DFT results

Imidazole adsorbed on bare W(110) (1.13 nm² cell) was studied in r2SCAN+rVV10, where its d_min(C_molecule–W_surface) equals 2.15 Å, its d_min(N_molecule–W_surface) equals 2.14 Å, its maximum adsorption-induced C–N bond stretching in the molecule equals 11 % and its net molecular charge in the adsorbed state (Bader partitioning) equals -1.34 e.